DFT results

- Th3AsN3 (R3m, no. 160): DFT (r2SCAN) bulk modulus 130 GPa
- SrCa2O3 (P-3m1, no. 164): an optimally tuned hybrid with spin-orbit coupling calculated band gap 5.99 eV
- L12 ScPt3: DFT (r2SCAN) net moment 0.00 μB/atom
- rock-salt CaO (Fm-3m), no spin: DFT (r2SCAN) density 3.39 g/cm³, cohesive energy 5.68 eV/atom; vs measured: CaO (Fm-3m): cohesive energy = 253.9 kcal/mol (atomization energy per formula unit); CaO (rock salt, Fm-3m): density = 3.3453 g/cm³ (299 K, X-ray density)